Calculated properties

compound & space group & system & theory & remark & result \\
\hline
Li5PSe & P4/mmm & - & DFT (r2SCAN) & - & min. optical phonon freq. at Γ (imag. as negative) 120.8 cm^-1; average high-frequency dielectric constant 5.456; static refractive index n(0) averaged over directions 2.336; refractive index difference n_e − n_o -0.003 \\
BaAl2S4 & I422 & - & SG4 & - & min. optical phonon freq. at Γ (imag. as negative) 44.91 cm^-1; average high-frequency dielectric constant 4.661; static refractive index n(0) averaged over directions 2.159; refractive index difference n_e − n_o 0.087 \\
Ta2RuAl3 & R-3m, No. 166 & - & hybrid DFT (HSE06) & - & min. optical phonon freq. at Γ (imag. as negative) 91.63 cm^-1 \\
PbZn3Se2Te2 & Amm2, No. 38 & constrained to the PbCd3Se2Te2 lattice & DFT (PBEsol) & - & min. optical phonon freq. at Γ (imag. as negative) -44.11 cm^-1 \\
CdPb3S4 & R3m, No. 160 & at 0.5 GPa & DFT (r2SCAN) & - & min. optical phonon freq. at Γ (imag. as negative) -25.97 cm^-1 \\
Li4CuNBrCl & Imm2, No. 44 & - & DFT (r2SCAN) & - & min. optical phonon freq. at Γ (imag. as negative) 88.11 cm^-1; average high-frequency dielectric constant 4.069; static refractive index n(0) averaged over directions 2.017 \\
SrCaPt2Zn & Imm2 & - & hybrid DFT (HSE06) & - & min. optical phonon freq. at Γ (imag. as negative) 84.35 cm^-1 \\
SrCu2O2 & I4_1/amd, No. 141 & ε_biax = +1.5% in the (001) plane & DFT (r2SCAN) & - & min. optical phonon freq. at Γ (imag. as negative) 63.11 cm^-1; isotropic average of the lattice thermal conductivity tensor at 300 K 2.132 W/(m K); κ_lat ⊥ c at 300 K 1.952 W/(m K); κ_L along the c axis at 300 K 2.493 W/(m K); isotropic average of the lattice thermal conductivity tensor at 300 K in the absence of isotopic disorder 2.143 W/(m K) \\
Ta2NbRu6Pt3 & C2/m, No. 12 & at 2 GPa & DFT (PBEsol) & - & min. optical phonon freq. at Γ (imag. as negative) 97.99 cm^-1 \\
MgCdZnO3 & Cm & - & PET-OMAD-S (machine-learned potential) & - & min. optical phonon freq. at Γ (imag. as negative) 86.55 cm^-1; isotropic average of the lattice thermal conductivity tensor at 300 K 14.88 W/(m K); isotropic average of the lattice thermal conductivity tensor at 300 K in the absence of isotopic disorder 15.51 W/(m K) \\
WNi2 & Immm, No. 71 & - & DFT (r2SCAN) & - & min. optical phonon freq. at Γ (imag. as negative) 141.0 cm^-1 \\
magnesium gallium selenide (MgGa2Se4) & R-3m, No. 166 & - & PET-OMat-S+D3(BJ) (machine-learned potential) & - & min. optical phonon freq. at Γ (imag. as negative) 30.07 cm^-1 \\
Ba2CrSbSO5 & I4mm, No. 107 & - & DFT (PBEsol) & - & min. optical phonon freq. at Γ (imag. as negative) -80.71 cm^-1 \\
TiSe & P-6m2 & on the lattice of TiS & GFN1-xTB (tight binding) & - & min. optical phonon freq. at Γ (imag. as negative) 237.5 cm^-1 \\
8H-zinc sulfide & - & ε_biax = -1.2% in the (10-10) plane & HISS & - & min. optical phonon freq. at Γ (imag. as negative) 34.50 cm^-1 \\
phosphorus pentafluoride (PF5) & P6_3/mmc, No. 194 & at 1.5 GPa & HSE06+D3 & - & min. optical phonon freq. at Γ (imag. as negative) 42.77 cm^-1 \\
Zn5S4Te & P3m1 & -1% uniaxial strain along [1-100] & hybrid DFT (HSE06) & - & min. optical phonon freq. at Γ (imag. as negative) 23.34 cm^-1 \\
In3GaSe2S2 & R3m, No. 160 & +3% strain along [11-20], no Poisson relaxation & HSE06+D3(BJ) & - & min. optical phonon freq. at Γ (imag. as negative) 21.95 cm^-1 \\
BaMoF6 & R-3m, No. 166 & - & DFT (r2SCAN) & doubtful: the run may have ended in a false, metastable or unconverged electronic or spin state & min. optical phonon freq. at Γ (imag. as negative) -914.9 cm^-1 \\
NbGa & Cmmm, No. 65 & - & DFT (PBEsol) & - & min. optical phonon freq. at Γ (imag. as negative) 76.65 cm^-1; λ 0.473; electronic MFP λ_e (T = 300 K) 7.926 nm \\
WC2 & R-3m, No. 166 & constrained to the WB2 lattice & MACE-MPA-0 (machine-learned potential) & - & min. optical phonon freq. at Γ (imag. as negative) -168.6 cm^-1 \\
Li4CuAsBrCl & Imm2 & - & PET-OMat-S (machine-learned potential) & - & min. optical phonon freq. at Γ (imag. as negative) -103.3 cm^-1 \\
Pb6S5Te & C2/m, No. 12 & - & DFT (PBEsol) & - & min. optical phonon freq. at Γ (imag. as negative) 13.15 cm^-1 \\
TiMoSi2 & Pmm2, No. 25 & - & r²SCAN+rVV10 & - & min. optical phonon freq. at Γ (imag. as negative) 184.6 cm^-1 \\